With r²SCAN on r²SCAN+rVV10 geometries, we obtain for intact adsorbed CO on adsorbate-free Ir (111) facet (coverage 0.98 per nm²) a Φ_(surface+adsorbate) of 5.66 eV.